DFT results

[DD-PBE0 on HSE06 geometries] HfSiO₄ (hafnium(IV) silicate) [#141], germanium substituting for hafnium, charge +1, spin 1/2, about C1 symmetry, nucleus: O with 1 Si at 1.67 Å and 1 Hf at 2.16 Å, with the most spin: isotropic ¹⁷O hyperfine coupling a = -49.4 MHz, axial ¹⁷O hyperfine coupling b (A∥ = a + 2b) = -118 MHz, quadrupole coupling eQVzz/h of ¹⁷O = -13.0 MHz, net spin on the atom (in its Voronoi cell) = 0.755 electrons
[DD-PBE0 on HSE06 geometries] beta-gallia, technetium substituting for gallium, charge +3, spin 1/2, on the Ga site with 4 O at a mean 1.84 Å, about Cs symmetry, nucleus: Ga with 4 O at 1.81 to 1.97 Å, 3.16 Å from the atom with the most spin, mean of 2 alike (remark: the isotropic part lacks core polarization): isotropic ⁶⁹Ga hyperfine coupling a = 29.0 MHz, axial ⁶⁹Ga hyperfine coupling b (A∥ = a + 2b) = 4.18 MHz
[r2SCAN + transition-state theory] fluorine interstitial (F_i) in low-density amorphous InGaZnO₄, density 4.75 g/cc, site mean (remark: a learned potential made the glass; not checked against measurements; a lower hop is often missed; one hop doesn't show how mobile it is; leaves out hops that are too fast for the theory, which lowers the mean): log10 of the lowest-barrier hop's rate per second (charge -1, F moves to another place, at 100 °C) = 0.2, log10 of the lowest-barrier hop's rate per second (charge -1, F moves to another place, at 250 °C) = 3.8, log10 of the lowest-barrier hop's rate per second (charge -1, F moves to another place, at 400 °C) = 5.8
[HSE06+D3(BJ)] interstitial O near the interface of amorphous HfO2 on monolayer MoS2, 5.5 Å into the amorphous HfO2 from interface 1, bonded to 1 Hf + 1 O at charge +1, bonded to 3 Hf at charge -2 (remark: one site in one model): net spin moment (charge state 0) = 0.00 μB, length of the O atom's shortest bond, to O (charge state 0) = 1.437 Å, intrinsic atomic orbital (IAO) charge of the O atom (charge state 0) = -0.42 e